First-principles data

[r²SCANh] MgZn2Te3 (Cmc21) (remark: doubtful: it includes the strain energy of another functional's geometry): formation energy referenced to the P63mc phases of ZnTe and MgTe = 9.497 meV/atom